Task: estimate the DFT-r2SCAN result for HfBa2OS3 (No. 58).
Answer: formation enthalpy -2.35 eV/atom